Computed values

GaAl4As5 [Cm], (010) surface, 8.0 Å film by PBEsol -> theoretical smallest direct gap 1.280 eV
PbCdHgZn3Se6 [Cm, monoclinic] by PET-MAD-S 1.6 (machine-learned potential) -> shear modulus (Hill average) 17.61 GPa, Young's modulus (Hill average) 46.46 GPa, highest zone-centre vibration of the computed cell 226.0 cm⁻¹, Poisson's ratio (Hill average) 0.319, longitudinal speed of sound in a polycrystal 3.245 km/s, transverse speed of sound in a polycrystal 1.673 km/s
CrZnTe2 [R-3m, rhombohedral] by LDA (remark: not the ground state; doubtful: it includes the strain energy of another functional's geometry) -> formation energy 0.1 eV per atom
TaNbO5(0 1 0) [Cm, monoclinic], 9.6 Å film by HSE06 -> ionization energy 7.2 eV
Mn3Ir(10-10) [P63/mmc, hexagonal], 8.8 Å film by PBEsol (remark: doubtful) -> surface energy 3.2 J/m²
TiPtSe2Te2 [Pm, monoclinic], 2D slab, 2 layers by rev-vdW-DF2 -> density of states within about 0.2 eV of the Fermi level 0.261 states/eV per atom
YAlO3 [Pnma], (100) surface, 10.7 Å film by PW91 (remark: doubtful: it includes the strain energy of another functional's geometry) -> surface energy 1.5 J/m²
InGa2As3 [Imm2, orthorhombic], Si atom occupying an As lattice site (SiAs) (next to 3 Ga and 1 In), 1 in 15 by vdW-DF-cx -> theoretical gap between filled and empty levels 0.000 eV
ordered Ga0.5Al0.5P [R3m, rhombohedral], Ge atom occupying a P lattice site (GeP) (next to 3 Al and 1 Ga), under -2.4% of biaxial strain in the (0001) plane ({111} on the underlying cubic axes), 1 in 16 by PBEsol (remark: doubtful: the moment doesn't fit the electron count, so bands are partly filled on this k-mesh) -> net spin moment of the cell 0.557 μB, largest spin moment on one atom 0.128 μB
orthorhombic barium diiodide [Pnma, orthorhombic], Se atom occupying an I lattice site (SeI) (3-fold site), 12.5% Se by PBE -> lattice constant a 8.864 Å, lattice constant b 5.456 Å, lattice constant c 11.03 Å, mean distance from the doped site to its 3 nearest neighbours 3.212 Å, change in volume per atom 1.101 %
PbPd2As2(1 0 0) [P4/nmm, tetragonal], 6.6 Å film by PET-MAD-S 1.6 (machine-learned potential) -> surface energy 0.5 J/m²
Zr3Si3N8 [R3, rhombohedral], neutral interstitial F atom (F_{i}), 28-atom cell, from the pure elements by PBEsol -> formation energy -1.8 eV
Pd4Ni2Si3(0 1 0) [Amm2, orthorhombic], 15.9 Å film by r2SCAN -> density of states within about 0.2 eV of the Fermi level 0.254 states/eV per atom
TiMoS4 [P-6m2, hexagonal], Sc atom occupying a Ti lattice site (ScTi), 1 in 4 by LDA -> density of states within about 0.4 eV of the Fermi level 0.181 states/eV per atom
ordered Sn0.2Si0.1Ge0.7C [C2, monoclinic] by GFN1-xTB (tight binding) -> Vickers hardness (empirical estimate) 15.38 GPa, longitudinal speed of sound in a polycrystal 7.109 km/s, transverse speed of sound in a polycrystal 4.129 km/s, elastic Debye temperature 588.9 K
β-cesium trichlorochromate(II) by SevenNet-l3i5 (machine-learned potential) (remark: not the ground state) -> formation energy -1.5 eV per atom
ScAlSb2 [R3m, rhombohedral] by PET-OMAD-S (machine-learned potential) -> formation energy -0.2 eV per atom
SrIn2As2(11-20) [P63/mmc, hexagonal], 8.6 Å film by PBE -> theoretical band gap 0.2 eV
TiCoNiSi6 [P3m1, trigonal], neutral Si monovacancy (VSi) (next to 3 Co, 1 Ni and 6 Si), 36-atom cell, from the pure elements by PET-OMAD-S (machine-learned potential) -> formation energy 2.2 eV
Al2PCl [Pmn21, orthorhombic] by r2SCAN+D3(BJ) -> theoretical band gap 1.0 eV
AlCu [R-3m] by PBEsol -> density of states within about 0.2 eV of the Fermi level 0.309 states/eV per atom, mean Fermi velocity 9.596 10⁵ m/s
ordered Na0.5Li0.5Ga4(0 1 0) [C2/m, monoclinic], 4.2 Å film by PBEsol -> mean distance to the nearest neighbour 2.608 Å, distance between the film's outermost nuclei 2.306 Å, shortest distance between two atoms 2.484 Å
ordered AlAs0.75P0.25 [P-43m, cubic] by PBEsol -> theoretical widest gap near the Fermi level 1.233 eV, theoretical gap between filled and empty levels 1.233 eV
HfTiO4 [Pmn21], neutral Hf vacancy, 24-atom cell by PBE -> mean outward shift of the defect site's first shell of neighbours 0.344 Å, largest shift of a host atom 0.902 Å